SiH2N(C(CH3)(NCH(CH3)2))(CH(CH3)2)* → SiHN(C(CH3)(NCH(CH3)2))(CH(CH3)2)* + H* on the Ni/Si-terminated NiSi(111) surface by RPBE//rev-vdW-DF2 (remark: the surface itself rearranges) -> forward activation barrier from the adsorbed reactant 0.26 eV
amorphous In-Ga-Zn oxide (In:Ga:Zn = 1:1:4), O atom (bonded to 2 In, 1 Ga and 1 Zn; 2.91 Å from the defect) at interstitial H (charge -1; as H on metal; nearest metals In at 1.8 Å, Ga at 2.4 Å, Zn at 2.6 Å, Zn at 2.7 Å and Ga at 3.3 Å) by HSE06 on r2SCAN geometries (remark: such values missed their lab check; a learned potential made the glass; usually not the lowest form at this charge) -> ¹⁷O quadrupolar coupling constant C_Q -2.91 MHz
initially clean W(110) after adsorption of 14.2 Cl atoms per nm², 0.85 nm² slab cell by r2SCAN+rVV10 (remark: a rebuilt layer, which a real surface needn't reach; this method missed its lab check on level shifts) -> electronic work function 5.75 eV, work function change relative to the unmodified surface 0.81 eV
reaction Mo(acac)* + O* → Mo(CH3C(O)CHC(CH2)O)* + OH* on Mo(321), acac: acetylacetonate by rev-vdW-DF2 (remark: this method missed its lab check; the barrier may be too low, as DFT didn't follow the whole path) -> activation barrier from reactants adsorbed at infinite separation 1.19 eV
β-phase Ga2O3(010) surface after hydroxylation, with areal densities of 5.8 nm⁻² for terminal OH and 5.8 nm⁻² for bridging OH, reaction O-H* + (O)2GaEt* → (O)3Ga* + C2H6 (later ligand exchange; following O-H* + GaEt3 → O-GaEt2* + C2H6 and then O-H* + O-GaEt2* → (O)2GaEt* + C2H6; the grafted Ga is bonded to two O and two OH of the surface), in-plane supercell area 1.37 nm² by transition-state theory on HSE06-D3(BJ)//r2SCAN+rVV10 (remark: r2SCAN+rVV10 missed its lab check on barriers) -> log10 k (k in s⁻¹) at 100 °C -6.9, log10 k (k in s⁻¹) at 200 °C -2.7, log10 k (k in s⁻¹) at 300 °C 0.0, log10 k (k in s⁻¹) at 400 °C 1.9
BuSH adsorbed on bare C54-TiSi2(001), molecularly adsorbed at 0.64 per nm² by r2SCAN+rVV10 (remark: the thin slab distorts; the surface is metastable, as it has a lower form) -> E_def(surface) 0.06 eV, ΔE_def of the adsorbate 0.10 eV, interaction energy of adsorbate and substrate frozen in their adsorbed geometries -1.60 eV, nonlocal dispersion component of E_ads -0.45 eV
amorphous oxide with a metal composition of In:Ga:Zn = 1:2:1, O atom (bonded to 1 In, 1 Ga and 1 Zn; 3.82 Å from the defect) at interstitial H (charge +1; as a hydroxyl; nearest metals Zn at 2.3 Å, Ga at 2.5 Å, In at 2.7 Å, Zn at 2.8 Å and Ga at 3.0 Å) by HSE06 on r2SCAN geometries (remark: such values missed their lab check; a learned potential made the glass; includes a lasting rearrangement of the glass) -> ¹⁷O quadrupolar coupling constant C_Q 5.27 MHz
gas-phase ion-pair formation e⁻ + PhNHMe → C6H6N⁺ (SMILES [NH]c1ccccc1) + CH3⁻ + e⁻, parent molecule: N-methylaniline by CCSD(T)//ωB97X-D3(BJ) (remark: not checked against measurements) -> minimum energy thermochemically required for the reaction at 0 K 10.97 eV
m-HfO2, native O interstitial, μ_tot(q = -1) = 1 μB, μ_tot(q = -2) = 0 μB by DD-r2SCAN + one-dimensional multiphonon theory with HSE06 coupling (remark: one charge is never the lowest (negative U); the host also self-traps holes; from an extrapolated curve; other routes probably dominate; near or past the s-wave limit, so it only shows fast capture; such values missed their lab check badly, and real capture can be far faster) -> direct non-radiative multiphonon capture cross-section for holes at 300 K, defect initially in charge state -2 1.3e-16 cm²
hydrogen interstitial (H_i) in a-In-Ga-Zn-O with In:Ga:Zn = 2:3:1, averaged over all O with 3 In and 1 Zn nearest neighbours by r²SCAN (remark: a learned potential made the glass; not checked against measurements) -> relative site energy versus the average O site (q = +1) 0.13 eV
a-In-Ga-O (cation ratio In:Ga = 3:1), O atom (bonded to 3 Ga; 3.10 Å from the defect) at an O vacancy (charge +2; the missing O was bonded to 1 In and 2 Ga; nearest metals Ga at 2.1 Å, In at 2.3 Å, Ga at 2.8 Å, In at 3.4 Å and Ga at 3.4 Å) by r²SCAN (remark: such values missed their lab check; a learned potential made the glass; includes a lasting rearrangement of the glass) -> ¹⁷O quadrupolar coupling constant C_Q 3.10 MHz, asymmetry η_Q of the quadrupole coupling tensor 0.83
adsorbate-free α-Al2O3(0001), etch step *AlCl + HCl(g) → *AlCl-Cl + H (on 1 O) (HCl splitting its H-Cl bond; once the site has reacted with 1 HCl), 1.37 nm² slab cell by r2SCAN+rVV10 -> interatomic Al-Cl distance in the activated complex (bond made by the reaction) 3.08 Å, Cl-H separation at the saddle point (bond broken in the reaction) 1.40 Å, lower bound on the magnitude of the transition-state imaginary frequency 78 1/cm